Simulation summary

Crystal; Symmetry; System; Theory; dNN(Si–F) at q = +1 [angstrom]; Silicon displacement from the lattice site in the +1 charge state [angstrom]; dNN(Si–F) at q = -1 [angstrom]; Silicon displacement from the lattice site in the -1 charge state [angstrom]
alpha-AlF3; R-3c; Si on Al's site; DD-RSH-CAM; 1.66; 0.00; 1.85; 0.04